First-principles data

cubic TiSiO4 (titanium orthosilicate) (F-43m) / PBE+U / electron band mass: 3.60 m_0
monoclinic Al4NPAs2 (Cm) / r²SCAN / direction-averaged hole mass mh (harmonic mean): 0.374 m_0